Simulation summary

1. orthorhombic cobalt monophosphide (space group Pnma), (100) surface plane, 12.5 Å slab: LDA density of states within about 0.2 eV of the Fermi level 0.568 states/eV per atom
2. 3R-NbS2 (space group R3m), sheet, 3 layers: rev-vdW-DF2 density of states within about 0.2 eV of the Fermi level 0.848 states/eV per atom